Task: estimate the rev-vdW-DF2 result for CH₃CH₂CH₂* → CH₃CH₂CH* + H* on Ru(101̄1).
Answer: length of the breaking C-H bond in the transition state 1.50 Å, absolute value of the transition-state imaginary frequency, frozen slab 801 cm^-1, transition-state net Bader charge of the adsorbate -0.34 e and zero-point energy correction to the forward activation energy -0.11 eV

Q: What does rev-vdW-DF2 give for CH₃NCH₂_ad → CH₃NCH_ad + H_ad on δ-Ni₂Si (100) (Ni-terminated, axes b < a < c)?
A: The length of the breaking C-H bond in the transition state is 1.54 Å, the absolute value of the transition-state imaginary frequency, frozen slab is 833 cm^-1, the transition-state net Bader charge of the adsorbate is -0.27 e and the zero-point energy correction to the forward activation energy is -0.16 eV.

Q: What does rev-vdW-DF2 give for the reaction MoCp(CO)2(NO)* → Mo(cyclo[CCHCHCHCH])(CO)2(NO)* + H* on Mo(110) precovered with 4.6 H per nm² (1.75 nm² cell) (remark: the barrier may be too high, as the path starts above the reactants' lowest state)?
A: The length of the breaking C-H bond in the transition state is 1.49 Å, the absolute value of the transition-state imaginary frequency, frozen slab is 1033 cm^-1, the transition-state net Bader charge of the adsorbate is -2.51 e and the zero-point energy correction to the forward activation energy is -0.19 eV.

Task: estimate the rev-vdW-DF2 result for the reaction cyclo[C(CH2)CHCHCHCH]* → cyclo[C(CH)CHCHCHCH]* + H* on Rh(211).
Answer: length of the breaking C-H bond in the transition state 1.68 Å, absolute value of the transition-state imaginary frequency, frozen slab 773 cm^-1, transition-state net Bader charge of the adsorbate -0.30 e and zero-point energy correction to the forward activation energy -0.15 eV

Q: What does rev-vdW-DF2 give for the reaction acac* → CH3C(O)CC(CH3)O* + H* on Al-terminated RuAl(100) (acac: acetylacetonate)?
A: The length of the breaking C-H bond in the transition state is 1.41 Å, the absolute value of the transition-state imaginary frequency, frozen slab is 1017 cm^-1, the transition-state net Bader charge of the adsorbate is -1.70 e and the zero-point energy correction to the forward activation energy is -0.16 eV.

Q: What does rev-vdW-DF2 give for the CH₂CH* + O* → CH₂C* + OH* step on the (111) surface of Ni?
A: The length of the breaking C-H bond in the transition state is 1.39 Å, the transition-state H–O distance for the bond being formed is 1.31 Å, the absolute value of the transition-state imaginary frequency, frozen slab is 1533 cm^-1, the transition-state net Bader charge of the adsorbate is -1.05 e and the zero-point energy correction to the forward activation energy is -0.13 eV.

Task: estimate the rev-vdW-DF2 result for the CH₂CH* + O* → C₂H₂* + OH* step on the (111) surface of Ir.
Answer: length of the breaking C-H bond in the transition state 1.30 Å, transition-state H–O distance for the bond being formed 1.33 Å, absolute value of the transition-state imaginary frequency, frozen slab 1220 cm^-1, transition-state net Bader charge of the adsorbate -0.76 e and zero-point energy correction to the forward activation energy -0.15 eV

Q: What does rev-vdW-DF2 give for CH₂C(O)CHC(CH)O* → CH₂C(O)CHC(C)O* + H* on Co(0001)?
A: The length of the breaking C-H bond in the transition state is 1.65 Å, the absolute value of the transition-state imaginary frequency, frozen slab is 754 cm^-1, the transition-state net Bader charge of the adsorbate is -1.79 e and the zero-point energy correction to the forward activation energy is -0.12 eV.